Calculated properties

compound; space group; system; theory; remark; result
Ti4Mo; P21/m; (010) surface, 6.5 Å film; r²SCAN; -; "mean distance to the nearest neighbour 2.604 Å; distance between the film's outermost nuclei 4.480 Å; shortest distance between two atoms 2.518 Å"
LaNiBi(110); #216; thickness t = 11.7 Å; r²SCAN; -; "mean distance to the nearest neighbour 2.692 Å; distance between the film's outermost nuclei 9.732 Å; shortest distance between two atoms 2.518 Å"
CaYPt2(110); #123; thickness t = 4.9 Å; r²SCAN; -; "mean distance to the nearest neighbour 2.801 Å; distance between the film's outermost nuclei 2.609 Å; shortest distance between two atoms 2.759 Å"
Sr2Cu; I4/mcm; (101) surface, 12.9 Å film; r²SCAN; -; "mean distance to the nearest neighbour 2.958 Å; distance between the film's outermost nuclei 11.55 Å; shortest distance between two atoms 2.447 Å"
OsBiSe(010); #14; thickness t = 9.6 Å; r²SCAN; -; "mean distance to the nearest neighbour 2.506 Å; distance between the film's outermost nuclei 8.422 Å; shortest distance between two atoms 2.354 Å"
HfSeTe(100); #216; thickness t = 9.7 Å; r²SCAN; -; "mean distance to the nearest neighbour 2.632 Å; distance between the film's outermost nuclei 8.360 Å; shortest distance between two atoms 2.487 Å"
InAl2P2As(100); #119; thickness t = 4.0 Å; HSE; -; "mean distance to the nearest neighbour 2.350 Å; distance between the film's outermost nuclei 3.832 Å; shortest distance between two atoms 2.291 Å"
La2ZnIn(110); #123; thickness t = 10.6 Å; r²SCAN; -; "mean distance to the nearest neighbour 3.232 Å; distance between the film's outermost nuclei 8.334 Å; shortest distance between two atoms 3.123 Å"
Co4Pt2Cu(11-20); #166; thickness t = 3.9 Å; GGA-PBEsol; -; "mean distance to the nearest neighbour 2.370 Å; distance between the film's outermost nuclei 2.710 Å; shortest distance between two atoms 2.182 Å"
InSiS3; P-31m; sheet, 2 layers; HSE06+D3; -; "mean distance to the nearest neighbour 2.235 Å; height between the outermost atoms 10.09 Å; mean spacing of the layers 6.736 Å"
Hf2Au3(110); #129; thickness t = 9.9 Å; r²SCAN; -; "mean distance to the nearest neighbour 2.810 Å; distance between the film's outermost nuclei 7.665 Å; shortest distance between two atoms 2.728 Å"
Ba2SeTe(010); #59; thickness t = 13.5 Å; HSE; -; "mean distance to the nearest neighbour 3.341 Å; distance between the film's outermost nuclei 10.52 Å; shortest distance between two atoms 3.273 Å"
Mn3Co(100); #139; thickness t = 3.5 Å; GGA-PBEsol; -; "mean distance to the nearest neighbour 2.375 Å; distance between the film's outermost nuclei 4.337 Å; shortest distance between two atoms 2.328 Å"
Fe5Co4Pd(110); #83; thickness t = 9.0 Å; r²SCAN; -; "mean distance to the nearest neighbour 2.404 Å; distance between the film's outermost nuclei 8.272 Å; shortest distance between two atoms 2.332 Å"
VRh; P2/m; (001) surface, 6.5 Å film; r²SCAN; -; "mean distance to the nearest neighbour 2.576 Å; distance between the film's outermost nuclei 4.270 Å; shortest distance between two atoms 2.558 Å"
Al2VO5(001); #63; thickness t = 14.3 Å; r²SCAN; -; "mean distance to the nearest neighbour 1.801 Å; distance between the film's outermost nuclei 12.64 Å; shortest distance between two atoms 1.672 Å"
VMo; Pm-3m; (110) surface, 8.6 Å film; r²SCAN; -; "mean distance to the nearest neighbour 2.587 Å; distance between the film's outermost nuclei 6.450 Å; shortest distance between two atoms 2.553 Å"
Zr3Fe2Cu; -; thin (110)-oriented layer, approximately 9 Å thick, with Ag on the outermost Cu sites; GGA-PBEsol; -; "mean distance to the nearest neighbour 2.600 Å; height between the outermost atoms 6.786 Å; distance from a replaced site to the nearest atom of the rest of the film 2.839 Å"
PdAu4In(100); #12; thickness t = 4.3 Å; r²SCAN; -; "mean distance to the nearest neighbour 2.862 Å; distance between the film's outermost nuclei 2.853 Å; shortest distance between two atoms 2.853 Å"
TiMnIrZn; F-43m; (110) surface, 8.5 Å film; r²SCAN; doubtful; "mean distance to the nearest neighbour 2.533 Å; distance between the film's outermost nuclei 6.922 Å; shortest distance between two atoms 2.464 Å"
Rh8In(110); #139; thickness t = 11.5 Å; r²SCAN; -; "mean distance to the nearest neighbour 2.645 Å; distance between the film's outermost nuclei 9.614 Å; shortest distance between two atoms 2.609 Å"
In3GaP4(100); #121; thickness t = 11.5 Å; HSE; -; "mean distance to the nearest neighbour 2.448 Å; distance between the film's outermost nuclei 11.48 Å; shortest distance between two atoms 2.263 Å"
Pt4Ni5(100); #139; thickness t = 3.9 Å; r²SCAN; -; "mean distance to the nearest neighbour 2.413 Å; distance between the film's outermost nuclei 2.612 Å; shortest distance between two atoms 2.261 Å"
BaOsFeO6(11-20); #149; thickness t = 7.6 Å; r²SCAN; -; "mean distance to the nearest neighbour 1.900 Å; distance between the film's outermost nuclei 8.110 Å; shortest distance between two atoms 1.660 Å"
RbKZn2P2(11-20); #164; thickness t = 10.1 Å; r²SCAN; -; "mean distance to the nearest neighbour 2.606 Å; distance between the film's outermost nuclei 9.216 Å; shortest distance between two atoms 2.186 Å"
LaYPS(11-20); #160; thickness t = 6.1 Å; r²SCAN; -; "mean distance to the nearest neighbour 2.791 Å; distance between the film's outermost nuclei 4.217 Å; shortest distance between two atoms 2.709 Å"
IrPdSi2(010); #11; thickness t = 7.0 Å; GGA-PBEsol; -; "mean distance to the nearest neighbour 2.347 Å; distance between the film's outermost nuclei 5.160 Å; shortest distance between two atoms 2.300 Å"
CrSbS3; Pnma; (001) surface, 18.8 Å film; HSE; -; "mean distance to the nearest neighbour 2.428 Å; distance between the film's outermost nuclei 18.50 Å; shortest distance between two atoms 2.347 Å"
zinc germanium nitride(11-20); #160; thickness t = 4.8 Å; r²SCAN; -; "mean distance to the nearest neighbour 1.824 Å; distance between the film's outermost nuclei 3.582 Å; shortest distance between two atoms 1.741 Å"
Hf2NiZnN(100); #129; thickness t = 8.5 Å; r²SCAN; -; "mean distance to the nearest neighbour 2.315 Å; distance between the film's outermost nuclei 7.551 Å; shortest distance between two atoms 2.058 Å"
ScPdGa; -; thin (001)-oriented layer, approximately 8 Å thick, with Si on the outermost Ga sites; GGA-PBEsol; -; "mean distance to the nearest neighbour 2.570 Å; height between the outermost atoms 6.211 Å; distance from a replaced site to the nearest atom of the rest of the film 2.452 Å"
Au4Ag(110); #12; thickness t = 3.4 Å; r²SCAN; -; "mean distance to the nearest neighbour 2.703 Å; distance between the film's outermost nuclei 2.580 Å; shortest distance between two atoms 2.694 Å"